Computed values

Within r2SCAN, a neutral vacancy on the silicon sublattice in orthorhombic La2SiO4Se [No. 57] (in the silicon-rich limit) is found to have a defect formation energy of 8.02 eV.

A self-localized hole in rhombohedral BiSiTe3 [No. 148] was studied in r²SCAN+rVV10 (remark: no self-trapped carrier was found), where its trapping energy equals 0.00 eV.

A vanadium-on-arsenic substitution in stibioclaudetite (SbAsO3) [No. 14] (in the growth regime where the defect forms most readily) was studied in r²SCAN+rVV10 with HSE06 band edges, where its formation energy with Fermi level at valence band top (charge -4) equals 16.86 eV.

Within r²SCAN with HSE06 band edges, Sr on Ag's site in Ag10Si3S11 [P-1] (site 2i at 0.39 0.97 0.3, in the growth that favours it most) (remark: further charges may be stable) is found to have a formation energy with Fermi level at valence band top (charge +1) of 0.09 eV and a formation energy with Fermi level at valence band top (charge 0) of 2.08 eV.